We ran RPBE on an isolated Mo adatom at the A-type step (square microfacet) of Ag(111) (remark: the same calculation in r2SCAN+rVV10 missed its lab check on metal adatoms; the adatom is metastable, as it's lower once it enters or rearranges the surface) and found that its adsorption energy at the step's foot, from the free atom (negative if bound) is -2.028 eV.
We ran RPBE on an isolated Ir adatom at the A-type step (square microfacet) of Ti(0001) (remark: the same calculation in r2SCAN+rVV10 missed its lab check on metal adatoms; the adatom is metastable, as it's lower once it enters or rearranges the surface) and found that its adsorption energy at the step's foot, from the free atom (negative if bound) is -8.234 eV.
We ran r2SCAN+rVV10 on a stepped Rh(100) surface with a single Ta adatom at a close-packed step (remark: this method missed its lab check on metal adatoms; the program warned about an electronic state; the slab's magnetism may be an artefact) and found that its adsorption energy at the step's foot, from the free atom (negative if bound) is -9.497 eV.
When a single platinum adatom at the B-type step edge, with its triangular microfacet, on iridium (111) is calculated with DFT (PBEsol) (remark: the same calculation in r2SCAN+rVV10 missed its lab check on metal adatoms), the adsorption energy at the step's foot, from the free atom (negative if bound) is -6.435 eV.
We ran RPBE on a single magnesium adatom at the B-type step edge, with its triangular microfacet, on platinum (111) (remark: the same calculation in r2SCAN+rVV10 missed its lab check on metal adatoms; the program warned about an electronic state) and found that its adsorption energy at the step's foot, from the free atom (negative if bound) is -3.174 eV.
We ran DFT (PBEsol) on a single Ru adatom at an A step (with a square microfacet) of Os(0001) (remark: the same calculation in r2SCAN+rVV10 missed its lab check on metal adatoms) and found that its adsorption energy at the step's foot, from the free atom (negative if bound) is -7.926 eV.
When a single Hf adatom at a close-packed step of fcc Co(100) is calculated with r2SCAN+rVV10 (remark: this method missed its lab check on metal adatoms; the adatom is metastable, as it's lower once it enters or rearranges the surface), the adsorption energy at the step's foot, from the free atom (negative if bound) is -6.891 eV.
We ran RPBE on a single tungsten adatom at the B-type step edge, with its triangular microfacet, on ruthenium (0001) (remark: the same calculation in r2SCAN+rVV10 missed its lab check on metal adatoms; the adatom is metastable, as it's lower once it enters or rearranges the surface) and found that its adsorption energy at the step's foot, from the free atom (negative if bound) is -6.729 eV.
When a single Zn adatom at an A step (with a square microfacet) of Au(111) is calculated with DFT (PBEsol) (remark: the same calculation in r2SCAN+rVV10 missed its lab check on metal adatoms), the adsorption energy at the step's foot, from the free atom (negative if bound) is -2.082 eV.
We ran RPBE on a single aluminum adatom at the B-type step edge, with its triangular microfacet, on rhenium (0001) (remark: the same calculation in r2SCAN+rVV10 missed its lab check on metal adatoms) and found that its adsorption energy at the step's foot, from the free atom (negative if bound) is -3.967 eV.
When a single cobalt adatom at the B-type step edge, with its triangular microfacet, on nickel (111) is calculated with RPBE (remark: the same calculation in r2SCAN+rVV10 missed its lab check on metal adatoms; the adatom is metastable, as it's lower once it enters or rearranges the surface), the adsorption energy at the step's foot, from the free atom (negative if bound) is -3.761 eV.
When an isolated W adatom at the A-type step (square microfacet) of Hf(0001) is calculated with DFT (PBEsol) (remark: the same calculation in r2SCAN+rVV10 missed its lab check on metal adatoms; the adatom is metastable, as it's lower once it enters or rearranges the surface), the adsorption energy at the step's foot, from the free atom (negative if bound) is -7.613 eV.
When a stepped Al(100) surface with a single Ta adatom at a close-packed step is calculated with DFT (PBEsol) (remark: the same calculation in r2SCAN+rVV10 missed its lab check on metal adatoms; the adatom is metastable, as it's lower once it enters or rearranges the surface), the adsorption energy at the step's foot, from the free atom (negative if bound) is -6.399 eV.
We ran r2SCAN+rVV10 on a single manganese adatom at the B-type step edge, with its triangular microfacet, on palladium (111) (remark: this method missed its lab check on metal adatoms; the slab's magnetism may be an artefact) and found that its adsorption energy at the step's foot, from the free atom (negative if bound) is -4.527 eV.
When a single platinum adatom at the B-type step edge, with its triangular microfacet, on magnesium (0001) is calculated with RPBE (remark: the same calculation in r2SCAN+rVV10 missed its lab check on metal adatoms; the adatom is metastable, as it's lower once it enters or rearranges the surface), the adsorption energy at the step's foot, from the free atom (negative if bound) is -5.926 eV.
We ran r2SCAN+rVV10 on a single Zn adatom at a close-packed step of W(110) (remark: this method missed its lab check on metal adatoms; the slab's magnetism may be an artefact) and found that its adsorption energy at the step's foot, from the free atom (negative if bound) is -2.531 eV.